First-principles data

At the TASK on r²SCAN+rVV10 geometries level, 2H-MoSe2:Ta (P63/mmc, [Ta] = 5.0×10²⁰ cm⁻³, 3.12% of Mo sites) (ordered uncharged dopants in a bulk layered crystal, r2SCAN+rVV10-optimized lattice of the undoped material, spin-orbit effects ignored) (remark: the same calculation in HSE06 missed its lab check) shows a computed doping-induced band gap change between the host-like band edges of -0.037 eV. At the TASK on r²SCAN geometries level, Si3Ge (P-4m2) with As on 12.5% of the Ge sites (1.5×10²¹ cm⁻³) (ordered alloy, periodic array of neutral dopants, at the undoped r2SCAN lattice, no spin-orbit coupling) (remark: the same calculation in HSE06 missed its lab check) shows a computed doping-induced band gap change between the host-like band edges of -0.141 eV. According to r²SCAN, 3C-SiC (F-43m) with In on 6.25% of the Si sites (3.0×10²¹ cm⁻³) (periodic array of neutral dopants, at the undoped r2SCAN lattice, no spin-orbit coupling) (remark: the same calculation in HSE06 missed its lab check) has a computed doping-induced band gap change between the host-like band edges of -0.035 eV. According to LAK on r²SCAN geometries, Fd-3m Si_(1−x)As_x with x = 0.781% (3.9×10²⁰ substitutional As atoms per cm³) (non-SOC calculation, ordered array of neutral impurities, host at its undoped r2SCAN lattice constants) (remark: the same calculation in HSE06 missed its lab check) has a computed doping-induced band gap change between the host-like band edges of -0.017 eV. At the r²SCAN level, Ge (Fd-3m) with Si on 1.85% of the Ge sites (8.1×10²⁰ cm⁻³) (periodic array of neutral dopants, at the undoped r2SCAN lattice, no spin-orbit coupling, conduction band edge taken at L) (remark: the same calculation in HSE06 missed its lab check; the band edge that is followed isn't the host's outermost in this method) shows a computed doping-induced band gap change between the host-like band edges of 0.016 eV. At the TASK on r²SCAN geometries level, the P42/mnm phase of SnO2 in which niobium substitutes for 3.12% of the tin atoms (8.6×10²⁰ dopants per cm³) (non-SOC calculation, ordered array of neutral impurities, host at its undoped r2SCAN lattice constants) (remark: the same calculation in HSE06 missed its lab check; dopant states pin the Fermi level, so the carrier count is an estimate) shows a computed doping-induced band gap change between the host-like band edges of 0.104 eV. According to LAK on r²SCAN geometries, R3m InGaZnO4 with 11.1% of the In atoms replaced by Hf (1.4×10²¹ cm⁻³) (crystal with separate Ga and Zn layers, neutral dopants in a periodic supercell, undoped r2SCAN lattice parameters, Cs site symmetry, without SOC) (remark: the same calculation in HSE06 missed its lab check; another form is close in energy, and other methods may prefer it) has a computed doping-induced band gap change between the host-like band edges of 0.042 eV. According to LAK on r²SCAN geometries, gallium-doped SiGe (F-43m) with a dopant concentration of 2.2×10²⁰ atoms/cm³ (0.926% of the silicon replaced) (ordered alloy, periodically repeated neutral dopants, lattice constants fixed at the undoped r2SCAN values, no SOC) (remark: the same calculation in HSE06 missed its lab check) has a computed doping-induced band gap change between the host-like band edges of -0.032 eV. According to r²SCAN, beryllium-doped InP (F-43m) with a dopant concentration of 6.1×10²⁰ atoms/cm³ (3.12% of the indium replaced) (without spin-orbit coupling, r2SCAN+rVV10 cell size and shape kept as before doping, periodically spaced neutral dopants) (remark: the same calculation in HSE06 missed its lab check) has a computed doping-induced band gap change between the host-like band edges of 0.012 eV. According to TASK on r²SCAN geometries, Si3Ge (P-4m2) doped with boron to 7.5×10²⁰ cm⁻³ (2.08% of the silicon sites) (ordered alloy, periodic array of neutral dopants, site beside 4 Si, at the undoped r2SCAN lattice, site symmetry -42m, no spin-orbit coupling) (remark: the same calculation in HSE06 missed its lab check; another form is close in energy, and other methods may prefer it) has a computed doping-induced band gap change between the host-like band edges of -0.055 eV. According to LAK on r²SCAN geometries, GaN (P63mc) with S on 2.78% of the N sites (1.2×10²¹ cm⁻³) (periodic array of neutral dopants, at the undoped r2SCAN lattice, no spin-orbit coupling) (remark: the same calculation in HSE06 missed its lab check) has a computed doping-induced band gap change between the host-like band edges of 0.026 eV. According to LAK on r²SCAN geometries, bismuth-doped SiGe (F-43m) with a dopant concentration of 2.2×10²⁰ atoms/cm³ (0.926% of the silicon replaced) (ordered alloy, periodically repeated neutral dopants, lattice constants fixed at the undoped r2SCAN values, no SOC) (remark: the same calculation in HSE06 missed its lab check) has a computed doping-induced band gap change between the host-like band edges of -0.023 eV. At the LAK on r²SCAN+rVV10 geometries level, 2H-MoSe2:P (P63/mmc, [P] = 6.7×10²⁰ cm⁻³, 2.08% of Se sites) (ordered uncharged dopants in a bulk layered crystal, r2SCAN+rVV10-optimized lattice of the undoped material, spin-orbit effects ignored) (remark: the same calculation in HSE06 missed its lab check) shows a computed doping-induced band gap change between the host-like band edges of -0.093 eV. According to LAK on r²SCAN geometries, cubic SiC (3C, F-43m) with 3.7% of the silicon atoms replaced by germanium (1.8×10²¹ cm⁻³) (non-SOC calculation, ordered array of neutral impurities, host at its undoped r2SCAN lattice constants) (remark: the same calculation in HSE06 missed its lab check) has a computed doping-induced band gap change between the host-like band edges of 0.005 eV. At the r²SCAN level, R3m InGaZnO4 with 6.25% of the O atoms replaced by F (3.1×10²¹ cm⁻³) (crystal with Ga and Zn in separate layers, periodic array of neutral dopants, site beside 1 Ga and 3 Zn, at the undoped r2SCAN lattice, site symmetry 3m, no spin-orbit coupling) (remark: the same calculation in HSE06 missed its lab check; another form is close in energy, and other methods may prefer it) shows a computed doping-induced band gap change between the host-like band edges of 0.086 eV. According to r²SCAN, Si3Ge (P-4m2) doped with carbon to 2.5×10²⁰ cm⁻³ (0.694% of the silicon sites) (ordered alloy, periodic array of neutral dopants, site beside 4 Si, at the undoped r2SCAN lattice, site symmetry -42m, no spin-orbit coupling) (remark: the same calculation in HSE06 missed its lab check; another form is close in energy, and other methods may prefer it) has a computed doping-induced band gap change between the host-like band edges of -0.009 eV.